DFT results

r2SCAN with semicore states gives an O atom (bonded to 4 In at 2.15 to 2.27 Å) in amorphous In-Zn-O with In:Zn = 1:1 (pristine, quenched model 1) (remark: such values missed their lab check; a learned potential made the glass) a ¹⁷O quadrupolar coupling constant C_Q of -1.45 MHz.